- an As vacancy near the interface of Al2O3 on As-terminated GaAs(001), 0.7 Å into the GaAs from interface 1, the upper As-terminated (001) face of GaAs against Al2O3: r2SCAN meta-GGA (remark: one site in one model; one charge is only metastable; includes a wider rearrangement of the stack; the defect moves or rebonds away from this site; the carrier is trapped on other atoms nearby; the same calculation in HSE06 missed its lab check) thermodynamic charge-state transition energy (-1/-2) from the valence band top of GaAs 1.28 eV